DFT results

Within rev-vdW-DF2, Al6Pd4Nb3Hf3 (Amm2) (remark: doubtful: it includes the strain energy of another functional's geometry) is found to have an energy of mixing from Hf3Pd2Al3 and Nb3Pd2Al3 in the P-62m structure of 10.55 meV/atom.